Simulation summary

| compound | space group | case | theory | remark | site spin magnetisation (Voronoi-cell integration) [electrons] |
|---|---|---|---|---|---|
| monoclinic O<sub>2</sub>Zr | - | defect pair of Sr replacing Zr and Ta replacing Zr, charge 0, spin 1/2, about C1 symmetry, nucleus: Ta with 7 O at 1.86 to 2.26 Å, part of the defect, 3.92 Å from the atom with the most spin | DD-PBE0 on HSE06 geometries | this charge is never the stable one | 0.000 |
| HfZrO4 | Pc | N on O's site next to N on O's site, polar orthorhombic phase, Hf and Zr in alternate (001) planes, charge +3, spin 1/2, on the O site with 2 Hf and 1 Zr at a mean 2.11 Å and the O site with 2 Hf and 2 Zr at a mean 2.19 Å, about C1 symmetry, nucleus: O with 1 Hf at 2.01 Å and 2 Zr at 2.05 to 2.13 Å, 2.89 Å from the atom with the most spin | r2SCAN on HSE06 geometries | - | 0.016 |
| wurtzite GaN | P63mc | Hg on Ga's site, charge +1, spin 1, about Cs symmetry, nucleus: Hg with 4 N at 2.12 to 2.29 Å, part of the defect, 2.28 Å from the atom with the most spin | r2SCAN on HSE06 geometries | - | 0.139 |
| 4H-CSi | - | Ir replacing Si, 4H polytype, charge 0, spin 1/2, on the hexagonal site of Si, about Cs symmetry, nucleus: Si with 4 C at 1.88 to 1.90 Å, 3.1 Å from the atom with the most spin, mean of 2 alike | PBEsol on HSE06 geometries | - | 0.008 |